DFT results

Formula  Space group  Case  Theory  Remark  Spin-up minus spin-down electron count in the atom's Voronoi cell [electrons]
diamond cubic Si  Fd-3m  Se on Si's site next to a vacancy of Si, charge -1, spin 1/2, about Cs symmetry, nucleus: Se with 3 Si at 2.43 Å, part of the defect, 3.61 Å from the atom with the most spin  DD-PBE0 on HSE06 geometries  sensitive to the k-mesh  0.009